Computed values

rVV10 gives C$_{12}$H$_{10}$Cl$_{2}$ZnN$_{2}$O$_{4}$ (space group #2) a shear modulus (Hill average) of 8.01 GPa, a Young's modulus (Hill average) of 21.38 GPa and a Poisson's ratio (Hill average) of 0.335.
HSE06 predicts that Mg2RuH6 (space group Fm-3m) has a volume of 7.9 Å³/atom.